DFT results

Q: What does r²SCAN+rVV10 give for RbLaMgTe3 in Cmcm?
A: The m_e* is 0.66 m_0.

Task: estimate the r²SCAN+rVV10 result for CsRbInCl₃ in C2/m.
Answer: m_e* 0.85 m_0

Task: estimate the r2SCAN meta-GGA result for RaCuSi₂O₆ in I4/mmm.
Answer: m_e* 49.00 m_0

Task: estimate the r²SCAN+rVV10 result for CrGeSe₃ in R-3.
Answer: m_e* 0.56 m_0

Task: estimate the r2SCAN meta-GGA result for PrErCu2O2S2 in P4mm.
Answer: m_e* 0.38 m_0

Q: What does r²SCAN+rVV10 give for Fr₂PuBr₆ in P-3m1?
A: The m_e* is 22.00 m_0.

Task: estimate the r²SCAN+rVV10 result for Tl2AuCl4 in P4/mmm.
Answer: m_e* 8.30 m_0

Q: What does r2SCAN meta-GGA give for BiAlO4 in Cmmm?
A: The m_e* is 0.18 m_0.

Task: estimate the r2SCAN meta-GGA result for LiNiPaS3 in P21/m.
Answer: m_e* 9.80 m_0

Task: estimate the r2SCAN meta-GGA result for AcHfIrO6 in P312.
Answer: m_e* 12.00 m_0

Task: estimate the r2SCAN meta-GGA result for CsMgPdF₅ in Imma.
Answer: m_e* 3.40 m_0

Task: estimate the r2SCAN meta-GGA result for RbK₂DyV₂O₈ in P-3m1.
Answer: m_e* 1.70 m_0

Q: What does r2SCAN meta-GGA give for calcium iron hydride in Fm-3m?
A: The m_e* is 1.10 m_0.

Task: estimate the r²SCAN+U result for Sr₂VWO₆ in C2/m.
Answer: m_e* 1.10 m_0

Task: estimate the r2SCAN meta-GGA result for TmBi₂O₄I in P4/mmm.
Answer: m_e* 0.24 m_0

Task: estimate the r2SCAN meta-GGA result for Ca₃B₂N₄ in Immm.
Answer: m_e* 0.85 m_0

Q: What does r2SCAN meta-GGA give for CaSnSiO5 in C2/c?
A: The m_e* is 0.45 m_0.

Q: What does r²SCAN+U give for Ca₂VWO₆ in I4/m?
A: The m_e* is 4.20 m_0.

Q: What does r²SCAN+rVV10 give for K2CaSnSe4 in I-42m?
A: The m_e* is 0.41 m_0.

Q: What does r²SCAN+U+rVV10 give for TlMoHCl₆ in P1?
A: The m_e* is 2.40 m_0.

Q: What does r2SCAN meta-GGA give for Na₈TiP₄ in Fd-3m?
A: The m_e* is 4.50 m_0.

Q: What does r²SCAN+rVV10 give for InGa₃Se₄ in P6₃mc?
A: The m_e* is 0.15 m_0.

Q: What does r2SCAN meta-GGA give for barium metavanadate in C222?
A: The m_e* is 3.90 m_0.

Task: estimate the r²SCAN+rVV10 result for C5H3N2S2 in P21.
Answer: m_e* 1.50 m_0

Q: What does r²SCAN+rVV10 give for Cs₂LiPuCl₆ in Fm-3m?
A: The m_e* is 20.00 m_0.

Q: What does r2SCAN meta-GGA give for SrBiO₂F in P2₁/m?
A: The m_e* is 0.81 m_0.

Q: What does r²SCAN+U give for Li3V5O10 in P-1?
A: The m_e* is 5.60 m_0.

Q: What does r2SCAN meta-GGA give for Zn3As2O6 in P21/c?
A: The m_e* is 1.70 m_0.

Task: estimate the r2SCAN meta-GGA result for lead zirconate in Cm.
Answer: m_e* 0.38 m_0

Q: What does r2SCAN meta-GGA give for Li₂Mn₃PuS₆ in C2/m?
A: The m_e* is 5.10 m_0.

Task: estimate the r²SCAN+rVV10 result for La₃AlVSe₇ in P6₃.
Answer: m_e* 4.20 m_0

Q: What does r2SCAN meta-GGA give for BaGd₂Sc₂O₇ in P4₂/mnm?
A: The m_e* is 1.10 m_0.